Computed values

ZnLaScO4 (I4mm) | SevenNet-l3i5+D3(BJ) (machine-learned potential) | volume 12.5 Å³/atom
rock-salt SiC (Fm-3m) | PBE+D3(BJ) (remark: doubtful: it includes the strain energy of another functional's geometry) | formation energy 0.40 eV/atom [expt.: SiC (phase not stated): formation enthalpy = -65.3 kJ/mol, or -0.338 eV/atom (298 K, marked uncertain)]
Mo2S3Se (Pmn21) | PBE+D3(BJ) | volume 17.9 Å³/atom
Ti2TaMoSi4 (Pmm2) | DFT-PBEsol | density of states within about 0.2 eV of the Fermi level 0.438 states/eV per atom
Mg2SSe (P-4m2), biaxially strained by -2% in the (001) plane | r2SCAN+rVV10 | calculated smallest direct gap 3.424 eV
Li2NiCo3O8 (R3m) | DFT-PBE | lattice constant a 5.669 Å | lattice constant c 14.11 Å | density 4.787 g/cm³ | mean distance to the nearest neighbour 1.877 Å | shortest distance from Li to its first shell of neighbours 1.914 Å | longest distance from Li to its first shell of neighbours 2.034 Å
CoNiSi4 (C2/m), -1.6% biaxial strain in the (001) plane | DFT-PBEsol | longest distance from Ni to its first shell of neighbours 2.340 Å | strain normal to the (001) plane 1.672 %
Zn4GeSiO8 (P3m1) | rigid-ion Morse (force field) | elastic constant C44 58.08 GPa | Poisson's ratio (Hill average) 0.356 | longitudinal speed of sound in a polycrystal 5.503 km/s | transverse speed of sound in a polycrystal 2.600 km/s | elastic Debye temperature 395.0 K
CuCo2Ni (R-3m) | EAM (force field) (remark: without LO-TO splitting) | highest zone-center phonon 312 cm-1
W2SSe3 (C2/m) | r2SCAN+D3(BJ) | volume 19.9 Å³/atom
AuInAl (F-43m) | DFT-PBEsol | calculated band gap 0.00 eV
In2GaP3 (I-4m2) | DFT-PBEsol (remark: without LO-TO splitting) | highest zone-center phonon 342 cm-1
InGaCuO4 (R3m) | MACE-MPA-0 (machine-learned potential) | formation energy -1.48 eV/atom
TaNbW2 (P2/m) | DFT-PBEsol | lattice constant a 2.777 Å | lattice constant b 4.528 Å | lattice constant c 5.317 Å | density 16.17 g/cm³ | mean distance to the nearest neighbour 2.771 Å
InNaO (P4/mmm), biaxially strained by +2.4% in the (001) plane | WC | calculated band gap 0.00 eV
EuCdO2 (P6322) | PBE+U | volume 18.7 Å³/atom
Sr2HfTiO6 (C2/m), using the Sr2HfSnO6 cell parameters | DFT-r2SCAN | mean distance to the nearest neighbour 2.136 Å | mean distance from the Ti site to its 6 nearest neighbours 2.000 Å
bcc elemental iron (Im-3m) | DFT-PBEsol (remark: doubtful) | elastic constant C12 166.3 GPa | Poisson's ratio (Hill average) 0.296 | longitudinal speed of sound in a polycrystal 6.409 km/s [expt.: C12 = 141 GPa (α, single crystal), Poisson's ratio = 0.3 (bcc), longitudinal speed of sound = 5960 m/s]
KLi2AuO2 (I4mm) | DFT-PBE | volume 14.9 Å³/atom
GeSiO4 (C2), +1.5% uniaxial strain along [001] | DFT-PBEsol | volume 16.7 Å³/atom
Cd2Bi (P6/mmm) | DFT-PBE (remark: doubtful) | density of states within about 0.2 eV of the Fermi level 0.535 states/eV per atom
BaSrZr2O6 (Fm-3m) | MACE-MPA-0+D3(BJ) (machine-learned potential) | formation energy -3.45 eV/atom
Sr2RuNbO6 (I4/m) | DFT-PBE | magnetic moment 0.10 μB/atom
ZrPt7Si8 (Pm) | MACE-MPA-0 (machine-learned potential) | bulk modulus 172 GPa